Calculated properties

r2SCAN predicts that cubic VSrO₃(211) surface (Pm3̄m) has a work function of 3.89 eV.
r²SCAN+rVV10 gives Zn3Sb2O8 (P21/c) a density of 5.62 g/cm³, an energy above competing phases of 182 meV/atom and a cohesive energy of 4.07 eV/atom.
HSE06 predicts that rhombohedral InGeSe (R3̄m) has a calculated least direct gap of 0.97 eV, a calculated band gap with spin-orbit coupling of 0.94 eV, a density of 5.06 g/cm³ and an energy above competing phases of 6 meV/atom.
r2SCAN predicts that cubic Bi₄Au₃La₃ (I4̄3d) has an energy of formation of -0.94 eV per atom.
HSE06 gives Li2Ti7Nb6O30 (P3) a calculated least direct gap of 3.93 eV, a calculated band gap with spin-orbit coupling of 3.92 eV, a density of 4.35 g/cm³ and an energy above competing phases of 59 meV/atom.
Boltzmann equation in the hybrid HSE06 gives orthorhombic Y₃O₄Br (Cmcm) a share of the lattice thermal conductivity that is tunnelling between modes at 300 K by the Boltzmann equation in HSE06 of 4.96 %, a ratio of the best direction's lattice thermal conductivity to the worst's at 300 K by the Boltzmann equation in HSE06 of 1.85, a lattice thermal conductivity in its worst direction at 300 K by the Boltzmann equation in HSE06 of 3.88 W/(m K), a mean width of the phonons, as a share of their frequency, at 300 K by the Boltzmann equation in HSE06 of 1.61 % and a mean lattice thermal conductivity in HSE06 at 300 K of 5.74 W/(m K).
r2SCAN gives monoclinic SnCaGeO₅(100) surface (C2/c) an ionization potential of 6.74 eV.
Boltzmann equation in r²SCAN, with Rb's mass set to 10 gives wadeite-type TiRb₂Si₃O₉ (temperature: 300, mass of: Rb, mass: 10.0) a share of the lattice thermal conductivity that is tunnelling between modes at 300 K by the Boltzmann equation in r2SCAN, with one element's mass changed of 16.01 %, a share of the heat-carrying phonons' scattering that is by four-phonon collisions at 300 K by the Boltzmann equation in r2SCAN, with one element's mass changed of 12.6 %, a free path beyond which half of the heat is carried at 300 K by the Boltzmann equation in r2SCAN, with one element's mass changed of 23.4 nm, a lattice thermal conductivity along a at 300 K by the Boltzmann equation in r2SCAN, with one element's mass changed of 3.13 W/(m K), a lattice thermal conductivity along b at 300 K by the Boltzmann equation in r2SCAN, with one element's mass changed of 3.13 W/(m K) and a lattice thermal conductivity along c at 300 K by the Boltzmann equation in r2SCAN, with one element's mass changed of 4.81 W/(m K).